Simulation summary

HSE06 run on LaPt2Al2 [P4/mmm] finished: calculated band gap = 0.00 eV
WC run on GaYO3 [R-3c, rhombohedral], at the lattice parameters of LaGaO3 finished: calculated band gap = 3.08 eV
DD-RSH-CAM run on RbIF [I4/mmm, tetragonal] finished: calculated band gap = 4.31 eV
HSE06 run on Al4Pd3Ir [P4/mmm, tetragonal] finished: calculated band gap = 0.00 eV